Simulation summary

| compound | space group | theory | result |
|---|---|---|---|
| Co$_{5}$Si$_{2}$B | I4/mcm, #140 | r2SCAN | bulk resistivity times mean free path along the axis where the product is largest 30.6 ×10⁻¹⁶ Ω m²; degree of spin polarization of the current 20 % |
| K2MnNb6Cl18 | R-3 | r²SCAN+U | Pugh's ratio B/G 1.66; longitudinal sound velocity v$_{L}$ 3.85 km s⁻¹; transverse elastic wave velocity v$_{t}$ 2.23 km s⁻¹; mean sound velocity v$_{m}$ 2.47 km s⁻¹; Debye temperature (Θ$_{D}$) 258 K; lower limit of lattice thermal conductivity 0.57 W/m·K |